{"formula": "TiNb5", "sg": "C2/m", "case": "W substituting for Ti, 1 in 4", "xc": "HSE06", "density of states within about 0.4 eV of the Fermi level [states/eV per atom]": 1.111}
{"formula": "GaSF", "case": "two-dimensional (2D) nanosheet", "xc": "r2SCAN+D3(BJ)", "remark": "doubtful", "electron affinity [eV]": 3.25}
{"formula": "CuPd3Fe(100)", "sg": "Cmcm, no. 63", "case": "5.8 Å thick", "xc": "HISS", "calculated band gap [eV]": 0.00}
{"formula": "CdCuAgSiSe4", "sg": "I-4, no. 82", "case": "Bi substitutional on Cd (BiCd), 1 out of 4", "xc": "LDA", "remark": "doubtful", "net spin moment of the cell [μB]": 0.148, "largest spin moment on one atom [μB]": 0.033}
{"formula": "Y3CaLi2S6", "sg": "C2/m, no. 12", "xc": "HSE06", "volume [Å³ per atom]": 20.9}
{"formula": "Al3Fe4Ta(110)", "sg": "P4/mmm, no. 123", "case": "6.2 Å thick", "xc": "HSE06", "remark": "doubtful: it includes the strain energy of another functional's geometry", "surface energy [J/m²]": 1.58}
{"formula": "Al2CuLiSe4", "sg": "I-42m, no. 121", "case": "Ga substitutional on Al (GaAl), 1 out of 8", "xc": "MACE-MPA-0+D3(BJ) (machine-learned potential)", "substitution energy [eV]": 0.58}
{"formula": "Pb7S2Te5", "sg": "P-1, no. 2", "case": "Na substitutional on Pb (NaPb) (next to 6 Te), 1 out of 14", "xc": "optB86b-vdW", "remark": "doubtful: it includes the strain energy of another functional's geometry", "substitution energy [eV]": -0.37}
{"formula": "IrCuS2", "case": "(11-20) surface slab, ≈14-Å-thick layer with the outermost Ir substituted by Rh, indices in the ordered crystal's lattice basis", "xc": "HSE06", "electron affinity [eV]": 4.80}
{"formula": "AuCo2Si4", "sg": "R-3m, no. 166", "case": "Li substitutional on Au (LiAu), 1 out of 4", "xc": "PBEsol", "density of states within about 0.4 eV of the Fermi level [states/eV per atom]": 0.398}
{"formula": "PdBaO3(10-10)", "sg": "P63mc, no. 186", "case": "4.9 Å thick", "xc": "HSE06", "calculated band gap [eV]": 3.07}
{"formula": "CuRhSnSe4", "sg": "Imma", "case": "Ti substituting for Rh, 1 in 4", "xc": "TPSSh", "calculated gap between filled and empty levels [eV]": 0.000}
{"formula": "Mo2S3Te", "sg": "P2/m, no. 10", "case": "two-dimensional (2D) nanosheet, 2 layers thick", "xc": "HSE06+D3", "cleavage energy [J/m²]": 0.37}
{"formula": "Nb6Al2MgC3", "sg": "Cm, no. 8", "xc": "r2SCAN", "density [g/cm³]": 6.222, "mean distance to the nearest neighbour [Å]": 2.359, "lattice constant a [Å]": 5.382, "lattice constant b [Å]": 9.323, "lattice constant c [Å]": 7.367, "β of the conventional cell [°]": 104.1}
{"formula": "RbLiO", "sg": "Pnma", "case": "(100) surface, 9.7 Å film", "xc": "EV93", "ionization potential [eV]": 1.95}
{"formula": "Zn3Hg3S4Se2", "sg": "Cm, no. 8", "case": "Li substitutional on Hg (LiHg) (site 2 of 3), 1 out of 9", "xc": "HSE06", "calculated widest gap near the Fermi level [eV]": 1.379, "calculated gap between filled and empty levels [eV]": 0.000}